Simulation summary

ωB97M-V//r²SCAN+rVV10 gives AlMe2(OiPr) adsorbed on bare α-Al2O3(0001) (coverage 0.73 × 10¹⁴ cm⁻², molecular state) (remark: not checked against measurements; counts from the monomer, though the vapour can be largely dimers; at best metastable, as a reacted form is lower in r2SCAN+rVV10) an adsorption energy (negative if bound) of -5.04 eV.
RPBE//rev-vdW-DF2 gives SiH3CH3 on the silicon-terminated (021) surface of C49-phase TiSi2 (lattice parameters a < c < b) (remark: the same calculation in rev-vdW-DF2 missed its lab check) an adsorption energy E_ads (negative = bound) of 0.30 eV and a ΔE_form with CH4, SiH4 and H2 gases as the energy reference of 0.62 eV.
optB88-vdW//rev-vdW-DF2 gives cyclo[CH2CH2CH2CH2CH2]* on Al/Co-terminated CoAl(110) (remark: the same calculation in rev-vdW-DF2 missed its lab check) an adsorption energy E_ads (negative = bound) of -0.58 eV and a formation energy (reference species: CH4(g), H2(g)) of 2.89 eV.
rev-vdW-DF2//r²SCAN+rVV10 gives InMe3 adsorbed on bare bixbyite Y2O3(111) (coverage 0.52 × 10¹⁴ cm⁻², molecular state) (remark: not checked against measurements) an adsorption energy (negative if bound) of -1.74 eV.